Crystal, Symmetry, System, Functional, Remark, Result
amorphous phase of In-Ga-Zn-O with 1:3:6 cation stoichiometry, -, "H atom (of a hydroxyl; nearest O at 0.979 and 1.97 Å; its O has Zn at 1.96 Å (which has 4 O), Zn at 2.00 Å (4 O), Zn at 2.21 Å (4 O)) at interstitial H (charge +1; as a hydroxyl; nearest metals Zn at 2.4 Å, Zn at 2.4 Å, Zn at 2.6 Å, Ga at 2.8 Å and Zn at 2.8 Å)", r²SCAN, "such values missed their lab check, which had only other elements; a learned potential made the glass; includes a lasting rearrangement of the glass", quadrupole coupling C_Q of ²H 0.256 MHz; field-gradient asymmetry η 0.05
c-CH2CH2CH2CH2CH2CH2/Rh(100), -, -, rev-vdW-DF2, this method missed its lab check on binding energies, harmonic free energy of adsorption at 10 Pa (200 °C) 0.32 eV; harmonic free energy of adsorption at 10 Pa (300 °C) 0.55 eV; harmonic free energy of adsorption at 10 Pa (400 °C) 0.77 eV
amorphous phase of In-Ga-Zn-O with 1:4:1 cation stoichiometry, -, "O atom (bonded to 1 In and 3 Ga; to 1 In and 2 Ga without the defect; 2.65 Å from the defect) at an O vacancy holding two H (charge 0; as two H on metals; the missing O was bonded to 2 Ga and 1 Zn; nearest metals Ga at 1.8 Å, Ga at 2.4 Å, Zn at 2.6 Å, Ga at 3.0 Å and Ga at 3.6 Å)", r²SCAN, such values missed their lab check; a learned potential made the glass; includes a lasting rearrangement of the glass, quadrupole coupling C_Q of ¹⁷O -1.68 MHz; field-gradient asymmetry η 0.71
BN, #216, "C(B)–v(B) complex, charge 0, Cs symmetry", RPBE at r²SCAN's lattice, -, bond length C-N (the shortest at the defect) 1.410 Å